{"formula": "Ba₂SrTiSn₂O₉", "sg": "#164", "xc": "r²SCAN", "remark": "doubtful: the cell and its end members may not have kept one structure", "E_mix (ref. Ba₃TiSn₂O₉ and Sr₃TiSn₂O₉, both P3̄m1) [meV atom⁻¹]": 3.409}